Simulation summary

Formula  Space group  System  Functional  Energy of substitution [eV]
Y2BiO2  #139  O-site S, 1 out of 10  r2SCAN meta-GGA  4.91
TiIrZn2  F-43m  Ta substituting for Ti, 1 in 8  DFT (PBEsol)  0.62